DD-PBE0 on HSE06 geometries predicts that $\mathrm{H_{i}}$–$\mathrm{Ca_{Al}}$ in α-aluminium oxide (charge +1, spin 1/2, about C1 symmetry, nucleus: H with 1 O at 0.99 Å and 1 Ca at 2.15 Å, part of the defect, 6.02 Å from the atom with the most spin) has a ¹H isotropic hyperfine coupling constant of 0.07 MHz, a T(¹H) (A∥ = A$_{iso}$ + 2T) of 0.71 MHz and an atomic spin population (Voronoi partitioning) of 0.000 electrons.
HSE gives Ti on Hf's site next to interstitial H in HfO2 in Pca21 (charge 0, spin 1/2, about C1 symmetry, nucleus: H with 1 O at 0.97 Å, 1 Ti at 2.30 Å and 1 Hf at 2.43 Å, part of the defect, 2.3 Å from the atom with the most spin) (remark: the electron may be partly the host's own) a ¹H isotropic hyperfine coupling constant of 4.25 MHz, a T(¹H) (A∥ = A$_{iso}$ + 2T) of 6.92 MHz, an atomic spin population (Voronoi partitioning) of 0.011 electrons and a net s-electron spin within the atom's projector augmented-wave sphere of 0.001 electrons.